Calculated properties

| Compound | Case | Method | Remark | ²H NMR quadrupolar coupling parameter C_Q [MHz] | Quadrupolar asymmetry parameter ηQ |
|---|---|---|---|---|---|
| a-InGaZnO4 | H atom (of a hydroxyl; nearest O at 0.995 and 1.73 Å; its O has Ga at 1.87 Å (which has 5 O), In at 2.09 Å (6 O)) at an O vacancy holding two H (charge +2; as one H on metal and a hydroxyl; the missing O was bonded to 2 In, 1 Ga and 1 Zn; nearest metals In at 2.0 Å, Zn at 2.1 Å, Ga at 2.3 Å, In at 2.8 Å and Zn at 3.2 Å) | r2SCAN | such values missed their lab check, which had only other elements; a learned potential made the glass | 0.203 | 0.12 |